Simulation summary

compound & method & shortest Si-W distance (adsorbate Si, surface W) [Å] & shortest H-W distance (adsorbate H, surface W) [Å] & adsorbate C–H bond length [Å] & adsorbate C–Si bond length [Å] & longest Si-H bond length in the adsorbate [Å] \\
\hline
SiH3CH3/W(110) & rev-vdW-DF2 & 2.53 & 1.81 & 1.10 & 1.87 & 1.77 \\